{"compound": "Hf2Pd2AlSb", "space_group": "I-42d", "system": "Hf vacancy", "method": "DFT-HSE06", "remark": "further charges may be stable", "(1-/2-) double acceptor level above the valence band [eV]": 0.45, "(1-/2-) double acceptor level below the conduction band [eV]": 0.23, "(2-/3-) triple acceptor level above the valence band [eV]": 0.50, "(2-/3-) triple acceptor level below the conduction band [eV]": 0.19, "(3-/4-) transition level above the valence band [eV]": 0.68, "(3-/4-) transition level below the conduction band [eV]": 0.01}
{"compound": "alpha-quartz silica", "space_group": "P3221", "system": "fluorine–nitrogen defect pair (F_O–N_O)", "method": "DFT-r2SCAN", "remark": "F_O–N_O(0) is lower with its parts further apart", "(0/2-) transition level above the valence band [eV]": 5.41}